First-principles data

Calculations on the reaction HfCp(NMe2)3 → C11H22HfN3* + H* (by C-H scission; HfCp(NMe2)3 = (cyclopentadienyl)tris(dimethylamido)hafnium) at a full inhibitor layer of methanethiol (bound by MeSH → CH3S* + ½ H2; 6.3 per nm²) on bare Ru(0001) (1.57 nm² cell) with optB88-vdW//r²SCAN+rVV10 (remark: not checked against measurements; an unconfirmed saddle; the inhibitors move aside, over an unknown barrier) yield a ΔE‡ relative to the separated reactants of 1.17 eV, an activation barrier relative to the adsorbed state of 2.01 eV and a ΔETS, inhibited minus uninhibited surface, each at its best site of 3.35 eV. Calculations on missing oxygen atom in an amorphous InGaZnO4 network quenched at 3 K/ps (168-atom supercell, sample 8) with r²SCAN + transition-state theory (remark: a learned potential made the glass; not checked against measurements; corrected for the glass's own relaxation) yield a lg(D / cm² s⁻¹) at 100 °C, Fermi level at EC, with trapping at charge 0 of -23.5, a lg(D / cm² s⁻¹) at 200 °C, Fermi level at EC, with trapping at charge 0 of -18.9, a lg(D / cm² s⁻¹) at 300 °C, Fermi level at EC, with trapping at charge 0 of -15.9 and a lg(D / cm² s⁻¹) at 400 °C, Fermi level at EC, with trapping at charge 0 of -13.8. With r²SCAN+rVV10, we obtain for the reaction O-H* + HBpin → O-B(pin)* + H2 (HBpin = pinacolborane) on SiOCH, modeled as methylated amorphous SiO2 with 2.8 Si-CH3 and 1.4 OH per nm² (supercell area of 1.45 nm²) (remark: one patch of a glass that a learned potential made; the slab may have a lower form) a H-H separation at the saddle point (bond formed in the reaction) of 1.07 Å, a B–O separation at the saddle point for the bond that forms of 1.62 Å, a dTS(O–H) of the bond cleaved in the reaction of 1.19 Å, a dTS(B–H) of the bond cleaved in the reaction of 1.36 Å, a lower bound on the magnitude of the imaginary vibrational frequency at the transition state of 1322 cm^-1 and a zero-point energy difference between the transition state and the separated reactants of -0.10 eV. Calculations on chlorine transfer from adsorbed CH3Cl to the Si-terminated (10-11) surface of hexagonal MoSi2 to form adsorbed CH3 with harmonic transition-state theory on RPBE//rev-vdW-DF2 yield a log10(k_rev/s⁻¹) at 300 °C, per site at unit coverages of -10.9 and a log10 of the reaction probability per gas-surface collision at 300 °C of -14.4. With B2GP-PLYP-D3(BJ)//ωB97X-D3(BJ), we obtain for the gas-phase dissociative ionization e⁻ + c-C5H10 → C5H9⁺ (SMILES [CH]1CCCC1) + H + 2 e⁻ (parent molecule: cyclopentane) (remark: this method's mean absolute error is over its lab check's limit) a 0 K thermochemical threshold energy of 11.08 eV. With ωB97M-V//r²SCAN+rVV10, we obtain for trisilylamine adsorbed on Si(100)-(2×1), with one OH and one H on each dimer, and every OH on the same side of the row (coverage 0.85 per nm², intact) (remark: not checked against measurements) a binding energy to the surface (negative if bound) of -0.69 eV. Calculations on an ordered monolayer of the alkyne C10H18 (R-C≡CH → RCC* + ½ H2, R = octyl) on bare Cu(111) (5.21 molecules per nm², 2 per cell) with rev-vdW-DF2 (remark: this kind of calculation missed its lab check) yield a monolayer thickness (top atom of the uncoated surface to top atom of the molecules, excluding H) of 11.0 Å. Calculations on the reaction [C2F3O2]* + HfCl4 → Cl* + [C2F3O2]HfCl3* at a full inhibitor layer of CF3COOH (bound by CF3COOH + OH* → C2O2F3* + H2O; 4.2 per nm²), less one molecule per cell, on amorphous HfO2 with 6.7 OH/nm² (1.19 nm² supercell, gas pressure 10 Pa) with transition-state theory on r²SCAN+rVV10 (remark: not checked against measurements; an unconfirmed saddle; one patch of a glass that a learned potential made; with estimated vibrations) yield a log10 A (s⁻¹), reaction from the adsorbed state, 250 °C of 13.1 and a log10 of the rate constant from the adsorbed state in s⁻¹ at 250 °C of 6.2. Calculations on Y in place of Al at the 180° domain wall on (21-30) in wurtzite AlN (an IDB* with a kink every 2½ cells, whose step moves those kinks, at -2% biaxial strain across the polar axis, charge 0, one defect per 81 Å² of wall) with r²SCAN+rVV10 (remark: not checked against measurements) yield a magnitude of ΔE between the domains on either side of the wall of 0.000 eV. With rev-vdW-DF2, we obtain for an adlayer of NO on Mo(111) (1.2 nm² cell) a work function at a coverage of 0.8 per nm² of 4.46 eV, a mean atoms-in-molecules (Bader) net charge per adsorbate at 0.8 per square nanometre of -1.40 e, a work function at a coverage of 3.3 per nm² of 4.88 eV, a mean atoms-in-molecules (Bader) net charge per adsorbate at 3.3 per square nanometre of -1.38 e, a work function at a coverage of 7.5 per nm² of 5.56 eV and a mean atoms-in-molecules (Bader) net charge per adsorbate at 7.5 per square nanometre of -1.26 e. Calculations on CH2CH2OH(ads) on F-precovered Ir(111) with an F areal density of 11.6 × 10^14 cm⁻² (A = 1.03 nm²) with optB88-vdW//rev-vdW-DF2 (remark: the same calculation in rev-vdW-DF2 missed its lab check on clean surfaces) yield a formation energy w.r.t. CH4(g) + H2O(g) + H2(g) of -0.21 eV and a change in adsorption energy relative to the clean surface (positive = weaker binding) of -1.33 eV. With r²SCAN, we obtain for La,Sc-codoped polar orthorhombic (Pca2_1) Hf0.5Zr0.5O2 with La on 3.12% and Sc on 3.12% of the cation sites and compensating vacancies on 1.56% of the O sites (no applied stress, one SQS realization with cell contents Hf15Zr15LaScO63) (remark: not checked against measurements) a lattice constant a of 5.274 Å, a unit-cell dimension along the b axis of 5.058 Å and a c lattice parameter of 5.101 Å. Calculations on the reaction of the SiO2 model cluster Si(OSiH3)F2-OSiH3 with two molecules of HF in water that breaks the Si–O bond (3 extra explicit H2O, [preassociated etchant] = 1 M, associative mechanism) with PBE0-D3(BJ)/SMD//B3LYP-D4 (remark: this method missed its lab check) yield a G(reactant complex) − G(separated reactants) at 25 °C of 35.1 kJ mol⁻¹, a G(TS1) − G(separated reactants) for Si–F formation at 25 °C of 49.6 kJ mol⁻¹, a relative Gibbs energy of intermediate 1 (adduct, 25 °C, separated reactants = 0) of 36.2 kJ mol⁻¹, a ΔG(separated reactants → adduct Int2) at 25 °C of 45.4 kJ mol⁻¹, a ΔG‡ for Si-O bond cleavage via TS3 measured from the separated reactants at 25 °C of 56.2 kJ mol⁻¹ and a product-complex free energy at 25 °C, referenced to the free reactants of 18.4 kJ mol⁻¹.